Calculated properties

- LuVO3 in Pnma: r²SCAN+U theoretical Kane energy of the transition across the least direct gap 0.04 eV, theoretical height of the onset of absorption above the band gap 0.09 eV, birefringence at 589 nm 0.340, refractive index at 589 nm 1.96
- Sc3Al5O12 in #230, gap: G0W0, wavelength: 193, thickness: 500: r²SCAN theoretical Kane energy of the transition across the least direct gap 0.00 eV
- MgHfN2 in #141: r²SCAN theoretical Kane energy of the transition across the least direct gap 0.00 eV
- chalcopyrite magnesium germanium diphosphide: r²SCAN+rVV10 theoretical Kane energy of the transition across the least direct gap 0.00 eV
- TiTaO4 in #109: r²SCAN+U theoretical Kane energy of the transition across the least direct gap 0.00 eV, theoretical height of the onset of absorption above the band gap 0.68 eV, birefringence at 589 nm 0.590, refractive index at 589 nm 2.65
- Ba2O(SeO4) in C2/m, gap: HSE06, wavelength: 589, thickness: 500: r²SCAN theoretical Kane energy of the transition across the least direct gap 0.23 eV
- cubic Sc2O3 in Ia-3, gap: HSE06, wavelength: 589, thickness: 500: r²SCAN theoretical Kane energy of the transition across the least direct gap 0.00 eV
- BeZnSi2P4 in #82: r²SCAN+rVV10 theoretical Kane energy of the transition across the least direct gap 0.00 eV
- Cd2ZnSe2S in #36: r²SCAN+rVV10 theoretical Kane energy of the transition across the least direct gap 3.45 eV
- KAs in #19: r²SCAN theoretical Kane energy of the transition across the least direct gap 0.84 eV
- NaInTe2 in #140: r²SCAN+rVV10 theoretical Kane energy of the transition across the least direct gap 0.00 eV
- gamma-copper monoiodide, gap: HSE06, wavelength: 589, thickness: 500: r²SCAN+rVV10 theoretical Kane energy of the transition across the least direct gap 5.02 eV
- MgCd4Se5 in #82: r²SCAN theoretical Kane energy of the transition across the least direct gap 10.07 eV
- GaAl4Sb5 in #44: r²SCAN theoretical Kane energy of the transition across the least direct gap 10.71 eV
- Na3MoO4 in #31: r²SCAN+U theoretical Kane energy of the transition across the least direct gap 0.01 eV, theoretical height of the onset of absorption above the band gap 0.22 eV, birefringence at 589 nm 0.016, refractive index at 589 nm 1.86
- Ca3Al2P4 in C2/c: r²SCAN theoretical Kane energy of the transition across the least direct gap 0.00 eV, theoretical height of the onset of absorption above the band gap 0.75 eV
- zinc-blende CdTe in F-43m: r²SCAN theoretical Kane energy of the transition across the least direct gap 12.11 eV
- Ni2InNbO6 in R3, gap: HSE06, wavelength: 589, thickness: 500: r²SCAN+U theoretical Kane energy of the transition across the least direct gap 0.02 eV
- monoclinic gadolinium orthoniobate: r²SCAN theoretical Kane energy of the transition across the least direct gap 1.13 eV
- Ba2HoTaO6 in I4/m, gap: HSE06, wavelength: 589, thickness: 500: r²SCAN (remark: 4f levels left out) theoretical Kane energy of the transition across the least direct gap 0.00 eV
- Bi2TeSe2 in #62, gap: HSE06, wavelength: 589, thickness: 500: r²SCAN theoretical Kane energy of the transition across the least direct gap 2.17 eV
- In5Se5Cl in #11: r²SCAN theoretical Kane energy of the transition across the least direct gap 0.00 eV
- Ge4TeSe3 in #31: r²SCAN+rVV10 theoretical Kane energy of the transition across the least direct gap 1.38 eV
- Rb2AgScF6 in Fm-3m, gap: HSE06, wavelength: 193, thickness: 500: r²SCAN theoretical Kane energy of the transition across the least direct gap 0.00 eV
- NiGeTeO6 in P42nm, gap: HSE06, wavelength: 413, thickness: 200: r²SCAN+U theoretical Kane energy of the transition across the least direct gap 0.00 eV
- MgZn4S5 in P3m1: r²SCAN theoretical Kane energy of the transition across the least direct gap 4.77 eV
- manganese tungsten oxide in #13: r²SCAN+U theoretical Kane energy of the transition across the least direct gap 0.18 eV, theoretical height of the onset of absorption above the band gap 0.12 eV, birefringence at 589 nm 0.272, refractive index at 589 nm 2.54; vs measured: size of the birefringence = 0.13 (hübnerite, single crystal, at 589 nm), refractive index = 2.22 (huebnerite, at 589 nm)
- AsS2 in #4: r²SCAN+rVV10 theoretical Kane energy of the transition across the least direct gap 0.58 eV, theoretical height of the onset of absorption above the band gap 0.28 eV
- Zn8Te7Se in #216: r²SCAN theoretical Kane energy of the transition across the least direct gap 5.11 eV
- Al2Si2O7 in #15, gap: G0W0, wavelength: 308, thickness: 500: r²SCAN theoretical Kane energy of the transition across the least direct gap 0.00 eV
- orthorhombic gadolinium scandium oxide: r²SCAN theoretical Kane energy of the transition across the least direct gap 0.22 eV
- Ba3Ta2O8 in #166, gap: HSE06, wavelength: 420, thickness: 500: r²SCAN theoretical Kane energy of the transition across the least direct gap 0.00 eV